First-principles data

We ran LAK on r2SCAN geometries on a Ga atom (neighbours O at 1.79, 1.83 and 1.89 Å; H at 1.58 Å; nearest metal Zn at 2.90 Å; 1.58 Å from the defect) at interstitial H (charge -1; as H on metal; nearest metals Ga at 1.6 Å, Zn at 2.0 Å, Ga at 2.7 Å, Ga at 2.8 Å and Zn at 3.0 Å) in amorphous phase of InGaZnO4 (3 K/ps quench) (remark: such values missed their lab check; a learned potential made the glass; usually not the lowest form at this charge) and found that its quadrupole coupling C_Q of ⁷¹Ga is 20.9 MHz and its field-gradient asymmetry η is 0.88.